Calculated properties

We ran ωB97M-V/SMD//B3LYP-D4 with no outer waters on the aqueous conversion of [Co(C6H6O7)(H2O)3]⁺ (octahedral, singlet, ligand bound by 1 alcohol OH and 2 carboxyl O, protonated at carboxyl O and coordinated alcohol O) to [Co(C6H6O7)(H2O)3]⁺ (octahedral, singlet, ligand bound by 1 alcohol O and 2 carboxyl O, protonated at carboxyl O ×2) (ligand, in any protonation state: citrate) (remark: not checked against measurements; a species may have a lower form) and found that its ΔG⦵ at 25 °C is -4.8 kJ mol⁻¹.
We ran rev-vdW-DF2//r2SCAN+rVV10 on the etch step Cl2(g) → Cl (held as an anion, near the surface but with no covalent bond to it) + Cl (on the site's own Si and its neighbour Ge), with the surface's Si-Ge parted (the first reaction of Cl2 near the Si-Ge back bond of (*Ge)2(*GeCl)SiCl; Ge in place of three of the site's Si neighbours) on Si(100)-2×1 with the dangling bond of every dimer atom saturated by one Cl (simulation cell of 1.18 nm²) (remark: not checked against measurements) and found that its reactant adsorption energy (negative if bound) is -0.21 eV and its ΔE (separated reactants → product) is -0.18 eV.
When Cuᵢ–Ge(Si) in alpha-quartz SiO₂ (charge 0, spin 1/2, about C1 symmetry, nucleus: Cu with 2 O at 1.93 to 1.98 Å and 1 Ge at 2.33 Å, part of the defect and with the most spin) is calculated with HSE06 (remark: this charge is never the stable one), the N↑ − N↓ in the atom's Voronoi cell is 0.299 electrons, the s-projected spin magnetization within the atom's PAW sphere is 0.010 electrons, the p contribution to the site's PAW-sphere spin magnetisation is 0.021 electrons and the d contribution to the site's PAW-sphere spin magnetisation is 0.196 electrons.
We ran HSE06 on Ti(Al) in ordered AlSb₀.₅As₀.₅ (P4̄m2, tetragonal) (chemically ordered alloy) (remark: this method missed its lab check on levels) and found that its free-to-bound emission linewidth at 300 K (electron capture in charge state +1) is 0.22 eV.
We ran B3LYP-D4/C-PCM with no outer waters on the neutral complex [Ti(C₆H₆O₇)(OH)(H₂O)₂] in water (distorted octahedral, doublet, ligand bound by 1 alcohol OH and 2 carboxyl O, protonated at carboxyl O and coordinated alcohol O; ligand, in any protonation state: citrate) and found that its shortest Ti–ligand bond distance among the carboxyl O donors is 2.021 Å, its maximum Ti–O(carboxyl) bond distance is 2.075 Å, its d(Ti–OH, ligand alcohol) is 2.225 Å, its Ti–O distance to the hydroxido ligand is 1.844 Å, its d_min(Ti–OH2) is 2.125 Å and its maximum Ti–O(water) bond length is 2.146 Å.
When SnO2 (P42/mnm) with V on 4.17% of the Sn sites (1.1×10²¹ cm⁻³) (periodic array of neutral dopants, at the undoped r2SCAN lattice, no spin-orbit coupling) is calculated with r2SCAN (remark: not checked against measurements), the calculated mean energy of the majority-spin V d level in the gap above the valence band edge is 0.86 eV, the calculated bottom of the majority-spin vanadium d band inside the band gap above the valence-band edge is 0.85 eV, the calculated maximum energy of the majority-spin V d-derived gap states above the VBM is 0.86 eV, the majority-spin in-gap V d level occupation is 100 % and the localisation on the V atom of the majority-spin in-gap V d band is 82 %.
We ran r2SCAN on an O atom (bonded to 1 Ga and 2 Zn; 2.95 Å from the defect) at an O vacancy holding one H (charge +1; as H on metal; the missing O was bonded to 2 Ga and 2 Zn; nearest metals Ga at 1.8 Å, Ga at 1.9 Å, Zn at 2.5 Å, Zn at 2.7 Å and Zn at 3.3 Å) in a-InGaZnO (In:Ga:Zn = 1:1:4) (remark: such values missed their lab check; a learned potential made the glass; includes a lasting rearrangement of the glass; the sign means little, as η is near 1) and found that its ¹⁷O NMR quadrupolar coupling parameter C_Q is 3.98 MHz and its electric field gradient asymmetry parameter is 0.99.
When La on Zr's site next to interstitial H in HfZrO4 (Pc) (polar orthorhombic phase, Hf and Zr in alternate (001) planes, charge +1, spin 1/2, about C1 symmetry, nucleus: Hf with 7 O at 2.01 to 2.28 Å, 4.01 Å from the atom with the most spin) is calculated with HSE06 (remark: a lower, rearranged state exists; the isotropic part lacks core polarization), the A_iso(¹⁷⁷Hf) is 16.5 MHz and the axial part (A∥ − A_iso)/2 of the ¹⁷⁷Hf hyperfine tensor is 5.00 MHz.
We ran PBEsol on copper substituted for silicon at the (103)[010] symmetrical tilt grain boundary in C11b-structured WSi₂ (one impurity atom per 1.00 nm²) (remark: not checked against measurements) and found that its segregation energy at the most stable site, relative to a substitutional site in bulk WSi₂ (negative = favorable segregation) is -0.80 eV.
We ran DD-PBE0 on HSE06 geometries on Ag on Zn's site next to Si on Zn's site in wurtzite ZnO (P63mc) (charge +2, spin 1/2, about C1 symmetry, nucleus: Ag with 3 O at 2.06 to 2.13 Å, part of the defect and with the most spin) and found that its N↑ − N↓ in the atom's Voronoi cell is 0.413 electrons.
We ran LC-ωPBE-D3(BJ)/SMD//B3LYP-D4 with no outer waters on the aqueous conversion of [Co(C2H6NO)(H2O)4]²⁺ (octahedral, singlet, ligand bound by 1 alcohol O and 1 amine N) to [Co(C2H7NO)(OH)(H2O)3]²⁺ (octahedral, singlet, ligand bound by 1 alcohol OH and 1 amine N, protonated at coordinated alcohol O) (balanced by liquid water; ligand, in any protonation state: ethanolamine) (remark: not checked against measurements) and found that its ΔG⦵ at 25 °C is 3.4 kJ mol⁻¹.
When the reaction Ni(dmap)2* → Ni(dmap)* + dmap* on Ni/Si-terminated NiSi(111) precovered with 13.0 Si per nm² (1.54 nm² cell, dmap: 1-dimethylamino-2-propoxide) is calculated with optB88-vdW//rev-vdW-DF2 (remark: this method puts whole depositions too far uphill; the surface itself rearranges; the search may have missed a lower arrangement of the layer), the surface reaction energy ΔE, each adsorbate in its own cell is -3.43 eV.
When Zn on Al's site next to a vacancy of O in alpha-Al2O3 (R-3c) (charge 0, spin 1/2, about C1 symmetry, nucleus: O with 4 Al at 1.87 to 1.98 Å, 3.9 Å from the atom with the most spin) is calculated with HSE06, the p contribution to the site's PAW-sphere spin magnetisation is 0.020 electrons.
When the surface formed by adsorbing 8.7 HCl per nm² on hydroxylated MgO(111) with 13.1 bridging OH groups per nm² (surface area of 0.92 nm² per cell) is calculated with r2SCAN+rVV10 (remark: a rebuilt layer, which a real surface needn't reach), the number of broken back bonds per cell is 15.
When one adsorbed Ti atom on an Nb(100) substrate is calculated with PBEsol (remark: the same calculation in r2SCAN+rVV10 missed its lab check on metal adatoms; functionals disagree on its spin), the energy change on adsorbing an isolated atom on the surface (negative if bound) is -5.637 eV.
When Hf(Ga) in zinc-blende GaP (F4̄3m, cubic) (charge 0, spin 1/2, about D2 symmetry, nucleus: P with 4 Ga at 2.35 to 2.36 Å, 5.99 Å from the atom with the most spin, mean of 4 alike) is calculated with HSE06 (remark: the isotropic part lacks core polarization), the isotropic ³¹P hyperfine coupling constant is 15.0 MHz and the ³¹P dipolar HFC A_dip (A∥ = A_iso + 2A_dip) is 1.52 MHz.